{"formula": "CdHgZn2S4", "sg": "P3m1", "xc": "GGA-PBE", "mean atomic volume [Å3/atom]": 23.3}